Calculated properties

DFT-r2SCAN gives Y$_{8}$GeAs$_{3}$Te$_{4}$ [R$\bar{3}$m] a near-Fermi-level density of states (DOS, window half-width ≈ 0.4 eV) of 0.326 states/eV per atom.

vdW-DF3-opt2 predicts that a neutral Ge-on-Te antisite (site 2 of 2) in Y8GaGe3Te4 [R-3m] (32-atom cell, from the pure elements) (remark: doubtful: it includes the strain energy of another functional's geometry) has a ΔE$_{f}$ of 2.26 eV.

GW (G0W0@r2SCAN) gives thoreaulite (SnTa$_{2}$O$_{6}$) a calculated largest energy gap near the Fermi level of 3.774 eV and a calculated gap between the highest occupied and lowest unoccupied levels of 3.774 eV.

HSEsol predicts that a neutral N interstitial in IrCo6Pt [P-6m2] (24-atom cell) (remark: doubtful: the cells may be in different spin or electronic states, so their differences needn't come from the stated change) has a net spin magnetic moment per cell of 40.26 Bohr magnetons.

MACE-MPA-0 (machine-learned potential) gives the Na$_{\mathrm{Li}}$ defect in LiNbO3-type ULiO$_{3}$ (1/8 substitution) an energy of substitution of 0.59 eV.

optPBE-vdW gives the copper gallium germanide CuGaGe$_{3}$ [P3$_{1}$21] (remark: doubtful: it includes the strain energy of another functional's geometry) an alloy formation enthalpy from the P3121 parent compounds CuGe$_{4}$ and CuGa$_{4}$ of -1.459 meV per atom.

r2SCAN+rVV10 predicts that the molybdenum gallium oxide MoGaO$_{3}$ [C2/c] (remark: not the ground state) has a CBM effective mass of 0.39 m_0.

DFT-r2SCAN predicts that the V$_{\mathrm{Ga}}^{0}$ defect in GaNi$_{2}$GeO$_{6}$ [R3] (40-atom host supercell, chemical potentials taken from the elemental phases) (remark: doubtful) has a ΔE$_{f}$ of 5.91 eV.

DFT-HSE06 gives the Nb$_{\mathrm{W}}$ defect (site 2 of 2) in hafnium tungsten carbide HfW$_{3}$C$_{4}$ [P$\bar{1}$] (1/12 substitution) (remark: doubtful: it includes the strain energy of another functional's geometry) an energy of substitution of -2.31 eV.

HSE12s predicts that the Al$_{\mathrm{Co}}$ defect (site 2 of 4) in Co$_{3}$Cu intermetallic [P$\bar{6}$m2] (x_Al = 16.7%) (remark: doubtful: the cell isn't fully relaxed) has a near-Fermi-level density of states (DOS, window half-width ≈ 0.4 eV) of 0.304 states/eV per atom, a spin polarization around the Fermi energy of -25.79 %, a net spin magnetic moment per cell of 10.06 Bohr magnetons and a highest spin magnetic moment among all atomic sites of 2.368 Bohr magnetons.

DFT-PBEsol gives the V$_{\mathrm{O}}^{0}$ defect (site 3 of 8) in TiHfSi$_{2}$O$_{8}$ [Cm] (36-atom supercell) (remark: doubtful: the cell isn't fully relaxed) a net spin magnetic moment per cell of 2 Bohr magnetons and a highest spin magnetic moment among all atomic sites of 0.784 Bohr magnetons.

HLE16 gives CuAsO$_{2}$ [C2] a direction-averaged hole mass m$_{h}$ (harmonic mean) of 1.254 m_0.

DFT-HSE06 predicts that the Si$_{\mathrm{In}}$ defect in scandium indium aluminum nitride Sc$_{3}$In$_{2}$AlN$_{6}$ [P2/m] (1/4 substitution) (remark: doubtful: it includes the strain energy of another functional's geometry) has an energy of substitution of -0.48 eV.

HSEsol predicts that the Ga$_{5}$NPAs$_{3}$ (010) surface [Cm] (5.7 Å thick layer) has an electron affinity (EA) of 4.42 eV.

DFT-HSE06 predicts that Ga substituting for Ti in Ti3Se4 [P63/m] (5.56% Ga) has a near-Fermi-level density of states (DOS, window half-width ≈ 0.4 eV) of 0.362 states/eV per atom.

HSE03 gives a sheet of Hf$_{5}$SSe$_{8}$Te [Cm] (1L nanosheet) a calculated direct gap E$_{g}$,dir of 1.739 eV.